Computed values

MgHgBeS3 (Imm2) | HSE06 | theoretical band gap: 2.58 eV
ordered Cd0.4Mg0.6S0.6Se0.4 (Imm2), biaxially strained by +1.6% in the (010) plane | HSE06 | theoretical band gap: 2.85 eV
CuLaPO (R-3m) | mBEEF | theoretical band gap: 0.00 eV
RhKBr6 (R-3) | HSE06 (remark: doubtful: a missing or small moment may come from starting with too little spin, or none) | theoretical band gap: 0.00 eV
ordered Zn0.5Hg0.5S0.25Se0.5Te0.25 (Amm2) | LDA | theoretical band gap: 0.00 eV
B2 GaRu | HSE06 | theoretical band gap: 0.00 eV
ordered Zr0.75Ti0.25O2 (P-43m), at a pressure of 5 GPa | DD-r2SCANH | theoretical band gap: 5.63 eV
C5FeO5 (C2/c), at a pressure of 2 GPa | optB86b-vdW | theoretical band gap: 3.50 eV
PuNaCO5 (P6_3/mmc) | HISS | theoretical band gap: 6.02 eV
W2Ca3N6 (I4/mmm), biaxially strained by -1% in the (001) plane | SCAN | theoretical band gap: 0.00 eV
SnSc4Te3 (Pm-3m), fixed Sc4GeTe3 cell | GAM | theoretical band gap: 0.00 eV
In2CS (I-42d), +4.5% [110] uniaxial strain | r2SCAN | theoretical band gap: 0.79 eV
SiSn (P4122), +3.6% shear strain between [100] and [001] | HSE06 | theoretical band gap: 0.30 eV
ordered Zr0.5Ti0.5SeTe (P-3m1) | LDA | theoretical band gap: 0.00 eV
MoIr3 (P63/mmc), +3% uniaxial strain along [1-100] | HSE03 | theoretical band gap: 0.00 eV
Bi2NiMn6 (P-62m) | HISS | theoretical band gap: 0.00 eV
Sc4C3 (I-43d), biaxially strained by -1.6% in the (110) plane | LDA | theoretical band gap: 0.20 eV
In5N2P2Sb (R3m), at a pressure of 4 GPa | PBEsol+D3 | theoretical band gap: 0.00 eV
NiGeO3 (R32) | HSE06 | theoretical band gap: 3.53 eV
GaAl2Zn3Ir6 (Cmmm) | HSE12 | theoretical band gap: 0.00 eV
V3As2 (P4/m), biaxially strained by -4.5% in the (110) plane | r2SCAN (remark: doubtful) | theoretical band gap: 0.00 eV
C34H20F4O2 (P-1) | HISS | theoretical band gap: 1.81 eV
Ba3ZnSe4 (R-3c) | HSE06 | theoretical band gap: 2.66 eV
Al6N5As (R3), biaxially strained by +0.5% in the (0001) plane | DD-RSH-CAM | theoretical band gap: 3.43 eV
ScTaS4 (P2/m), +2.4% biaxial strain in the (100) plane | r2SCAN+rVV10 | theoretical band gap: 0.48 eV
PbZrO3 (I4/m), at 5 GPa | PBEsol | theoretical band gap: 1.76 eV
Ir8ReMn (P4/m), ++− spin pattern | HSE06 | theoretical band gap: 0.00 eV
CrNa3F6 (P-31c) | PBE0 | theoretical band gap: 6.86 eV
BaRh3Sn2 (P6/mmm) | AM05 | theoretical band gap: 0.00 eV
Li2ErLaSi2 (P-3m1) | PBEsol | theoretical band gap: 0.00 eV
Hg3AgNb6 (Amm2) | r2SCAN-L | theoretical band gap: 0.00 eV
Au5Sn (R32), +4.5% shear strain between [0001] and [1-100] | HSE06 | theoretical band gap: 0.00 eV; vs lab value: unstrained Au5Sn (R32): band gap = 0 eV (a metal, no gap)